DFT results

Compound	Space group	Method	Remark	B_0 [GPa]
AlTaHf2	#123	MACE-MPA-0 (machine-learned potential)	-	152
Al2PdV	#123	PET-MAD-S 1.6 (machine-learned potential)	-	148
CaIn2O4	P21/m	MACE-MPA-0 (machine-learned potential)	-	89
PdPtLu2	#225	PET-OMAD-S (machine-learned potential)	-	118
Ni2V	#63	DFT (r2SCAN)	-	229
NiFeAs	#189	SevenNet-0 (machine-learned potential)	not the ground state	113
InLuN2	#141	PET-OMAD-S (machine-learned potential)	-	148
AgBS2	#122	SevenNet-l3i5 (machine-learned potential)	-	88
GaCuIr2	#225	DFT-PBEsol	-	259
Ra2NaO6I	#225	hybrid DFT (HSE06)	-	79
VW2C2	Immm	DFT-PBEsol	-	306
MnFeZn4	P4/mmm	DFT-PBEsol	-	122
BeZnCd4Se6	Cm	DFT-PBEsol	-	58
Rb3BrI2	#164	DFT-PBEsol	-	12
La2CaSiN	#123	DFT-PBEsol	-	76
CdSiPSb	I212121	MACE-MPA-0 (machine-learned potential)	-	55